Computed values

With ωB97M-V/SMD//B3LYP-D4, we obtain for TS2 (In(OH)$_2$(H$_2$O)-NHIn(OH)$_2$(H$_2$O) + HCl, In–N cleavage, InN cluster model, aq.) (3 further explicit waters, etchant at 1 mol/L, its parts already together, a path on which the metal first binds the new group; at this point: In-N breaks and H transfer) a In-N Wiberg bond order (bond to the leaving group) of 0.12, an intrinsic atomic orbital charge on the central In of 1.44 e and an intrinsic atomic orbital charge on the leaving N of -1.02 e.